First-principles data

| compound | system | functional | remark | quadrupole coupling C_Q of ¹⁷O [MHz] | field-gradient asymmetry η |
|---|---|---|---|---|---|
| amorphous InGaZnO4 of low density (4.75 g/cm³) | O atom (bonded to 1 Ga and 2 Zn; 3.27 Å from the defect) at an O vacancy holding two H (charge +2; as one H on metal and a hydroxyl; the missing O was bonded to 1 In, 1 Ga and 1 Zn; nearest metals Ga at 1.8 Å, In at 2.1 Å, Zn at 2.6 Å, Ga at 3.1 Å and Zn at 3.8 Å) | DFT-r2SCAN | such values missed their lab check; a learned potential made the glass | 4.92 | 0.16 |